Simulation summary

| crystal | symmetry | case | functional | remark | result |
|---|---|---|---|---|---|
| Ti4NiAgAl6 | Imm2, #44 | neutral interstitial O, 24-atom cell, from the pure elements | DFT-LDA | doubtful: it includes the strain energy of another functional's geometry | defect formation energy -3.7 eV |
| ScTiAl6 | P4/mmm, #123 | Cd-for-Al substitution (next to 8 Al, 2 Sc and 2 Ti), 1 in 24 | PBEsol+DMFT | - | largest long-lived d-shell local moment in the paramagnetic state 0.153 μ_B; largest instantaneous d-electron local moment 1.664 μ_B |